Calculations on rock-salt ScP with PBE yield a VRH Poisson's ratio of 0.233, a longitudinal sound speed in the polycrystalline material of 7.365 km s⁻¹, an isotropic aggregate VS of 4.346 km s⁻¹ and an elastic Debye temperature θD of 539.5 K. With PBEsol, we obtain for FeCoPdRh [No. 47] (lattice fixed to that of FeCoPdNi) a magnetic moment per atom of 1.26 μB per atom. Calculations on wurtzite BN (+2.4% biaxial strain in (0001), no Poisson relaxation) with PBE+D4 yield a lowest Γ-point phonon frequency excluding acoustic modes (imaginary reported as negative) of 469.3 cm^-1. Calculations on CoCdO3 [C2/c] with PBE yield a theoretical band gap of 0.00 eV.